First-principles data

| Formula | Space group | Functional | Shear modulus G [GPa] | Modulus of elasticity [GPa] |
|---|---|---|---|---|
| Sn4RuNa | No. 140 | DFT-r2SCAN | 40 | 93 |